{"compound": "MnLiNa2F6", "space_group": "P21/c", "method": "r2SCAN+U", "other spins edge below the valence band top [eV]": 2.43, "other spins edge above the conduction band bottom [eV]": 2.05}
{"compound": "K4AgPu3O12", "space_group": "C2/m", "method": "r2SCAN+U", "other spins edge below the valence band top [eV]": 0.01, "other spins edge above the conduction band bottom [eV]": 0.39}
{"compound": "Cs2KU2Si4O14", "space_group": "P2/m", "method": "r2SCAN+U", "other spins edge below the valence band top [eV]": 1.09, "other spins edge above the conduction band bottom [eV]": 0.19}
{"compound": "KPuGeO5", "space_group": "C2/c", "method": "r2SCAN+U", "other spins edge below the valence band top [eV]": 0.67, "other spins edge above the conduction band bottom [eV]": 0.82}